| crystal | symmetry | functional | DOS within ~0.2 eV of EF [states/eV per atom] |
|---|---|---|---|
| MgYAlPb2 | P3m1 | vdW-DF3-opt1 | 0.205 |